Simulation summary

formula & symmetry & functional & formation enthalpy [eV per atom] & lab value \\
\hline
SiI$_{4}$ & I$\bar{4}$2m & DFT (r2SCAN) & -0.43 & SiI4 (Pa-3): formation enthalpy -189.5 kJ/mol, or -0.3928 eV/atom (298 K) \\
MoZn$_{3}$O$_{6}$ & P31m & DFT (r2SCAN) & -1.70 & - \\
La$_{3}$As$_{4}$ & P$\bar{1}$ & r²SCAN+rVV10 & -1.54 & - \\
NiSiO$_{4}$ & Cm & r²SCAN+U & -1.96 & - \\